r²SCAN+rVV10 run on Mo4S2Se3Te3 (space group P3m1) finished: lattice constant a = 3.356 Å, lattice constant c = 26.72 Å
DFT-PBE run on gamma-Ge3N4 (space group Fd-3m), C_{N}, 6.25% C finished: lattice constant a = 8.339 Å, mean distance from the doped site to its 4 nearest neighbours = 2.005 Å, change in volume per atom = 0.993 %
DFT-PBEsol run on Ge3Si3N8 (space group Pm), C_{N} (site 1 of 8), 12.5% C finished: lattice constant a = 8.014 Å, lattice constant b = 2.982 Å, lattice constant c = 8.033 Å, mean distance from the doped site to its 3 nearest neighbours = 1.873 Å, change in volume per atom = 2.544 %
PBE+D3(BJ) run on TaS2 (space group R-3m) finished: lattice constant a = 3.328 Å, lattice constant c = 35.20 Å, density = 7.230 g/cm³, mean distance to the nearest neighbour = 2.466 Å, mean spacing of the layers = 5.867 Å [observed: a = 3.32 Å (γ, C19 type, X-ray diffraction); TaS2 (hexagonal): density = 6.86 g/cm³ (298 K)]
DFT-PBEsol run on MnCo3 (space group P4/mmm) finished: lattice constant a = 3.979 Å, lattice constant c = 2.793 Å, density = 8.699 g/cm³, mean distance to the nearest neighbour = 2.431 Å, mean distance from Co to its 8 nearest neighbours = 2.431 Å
rVV10 run on Ge3Bi2Te6 (space group Cm) finished: lattice constant a = 7.523 Å, lattice constant b = 4.346 Å, lattice constant c = 21.93 Å
DFT-PBEsol run on ferroelectric NaNO2, C_{N}, 1 in 8 finished: lattice constant a = 3.546 Å, lattice constant b = 5.414 Å, lattice constant c = 5.545 Å, mean distance from the doped site to its 2 nearest neighbours = 1.245 Å, change in volume per atom = 0.344 %
DFT (r2SCAN) run on Tl3AsSe2S (space group Cm) finished: lattice constant a = 7.545 Å, lattice constant b = 9.898 Å, lattice constant c = 6.250 Å
DFT (LDA) run on KYAl8 (space group C2/m) finished: lattice constant a = 11.97 Å, lattice constant b = 4.286 Å, lattice constant c = 8.483 Å, density = 2.822 g/cm³, mean distance to the nearest neighbour = 2.692 Å, β of the conventional cell = 111.5 °
DFT (r2SCAN) run on rock-salt MgO finished: lattice constant a = 4.195 Å [observed: a = 4.2 Å (periclase, fully sintered)]
DFT-PBE run on w-BN (space group P63mc) finished: lattice constant a = 2.555 Å, lattice constant c = 4.225 Å, density = 3.452 g/cm³, mean distance to the nearest neighbour = 1.567 Å, mean distance from N to its 4 nearest neighbours = 1.571 Å [observed: a = 2.55, c = 4.213 Å (w-BN, 298 K, X-ray structural analysis), density = 3.49 g/cm³ (w-BN, wurtzite-like)]
DFT (LDA) run on Ti2Ag (space group I4/mmm), Mg_{Ag}, 1 in 9 finished: lattice constant a = 2.809 Å, lattice constant c = 12.22 Å, mean distance from the doped site to its 12 nearest neighbours = 2.881 Å, change in volume per atom = 0.523 %
DFT (LDA) run on KLaTi2O6 (space group P4/mmm), Sr_{K}, 1 in 4 finished: lattice constant a = 3.860 Å, lattice constant c = 7.733 Å, mean distance from the doped site to its 12 nearest neighbours = 2.756 Å, change in volume per atom = 0.277 %
DFT-PBEsol run on PbGe3Te4 (space group Cm) finished: lattice constant a = 12.16 Å, lattice constant b = 8.543 Å, lattice constant c = 4.303 Å
r²SCAN+D3(BJ) run on TaWS3Se (space group P3m1), Te_{Se} (next to 3 W), 1 in 6 finished: lattice constant a = 3.286 Å, lattice constant c = 24.98 Å, mean distance from the doped site to its 3 nearest neighbours = 2.712 Å, change in volume per atom = 0.949 %
DFT-PBEsol run on TaTiSi2, (010) film, about 10 Å thick (on the ordered crystal's own axes) finished: lattice constant a = 3.688 Å, lattice constant b = 6.420 Å, mean distance to the nearest neighbour = 2.460 Å, height between the outermost atoms = 9.114 Å